Calculated properties

NbN (niobium nitride) (Fm-3m), in shear on (111) along [-1-12], other stresses relaxed by r2SCAN (remark: in r2SCAN the structure is unstable, or nearly so, even before it's strained) -> bond distance r_Nb–N (bond with the largest elongation, shear strain 17.5%) 2.356 angstrom, bond distance r_Nb–N (bond with the largest elongation, shear strain 21%) 2.392 angstrom, bond distance r_Nb–N (bond with the largest elongation, shear strain 24.5%) 2.429 angstrom, bond distance r_Nb–N (bond with the largest elongation, shear strain 28%) 2.471 angstrom, bond distance r_Nb–N (bond with the largest elongation, shear strain 29.9%) 2.498 angstrom, bond distance r_Nb–N (bond with the largest elongation, shear strain 31.5%) 2.521 angstrom